reaction W(C6H6)* → W(cyclo[CCHCHCHCHCH])* + H* on Si-terminated tetragonal WSi2(112) by harmonic transition-state theory on optB88-vdW//rev-vdW-DF2 (remark: the same calculation in rev-vdW-DF2 missed its lab check on barriers) → log10(k1/s⁻¹), forward step, T = 200 °C -4.3, log10(k1/s⁻¹), forward step, T = 300 °C -1.2, log10(k1/s⁻¹), forward step, T = 400 °C 0.9, log10 kb (s⁻¹ per site, unit coverages) at 300 °C -4.1
amorphous multicomponent oxide with In, Ga and Zn cations in a mole ratio of 5:1:6, O atom (bonded to 3 In; 2.50 Å from the defect) at an O vacancy (charge 0; the missing O was bonded to 2 In, 1 Ga and 1 Zn; nearest metals Ga at 1.6 Å, In at 1.8 Å, Zn at 2.3 Å, In at 2.7 Å and In at 3.5 Å) by r2SCAN meta-GGA (remark: not checked against measurements; a learned potential made the glass; with the core hole its sign may differ) → initial-state contribution to the O 1s binding energy shift from the average over O atoms in the defect-free film -0.18 eV, change in the atom's initial-state O 1s binding energy on introducing the defect -0.13 eV
gaseous GeBrI, name: bromoiodogermylene by ωB97M-V//ωB97X-D3(BJ) → vertical ionization potential 9.36 eV
beta-ZrF4 (100), reaction Zr(HCOO)* + F* + HCOOH(g) → Zr(HCOO)2* + HF(g) at a top Zr atom (originally bonded to 6 F), surface area of 1.54 nm² per cell by ωB97M-V//r2SCAN+rVV10 (remark: not checked against measurements) → energy of reaction for ligand uptake -0.10 eV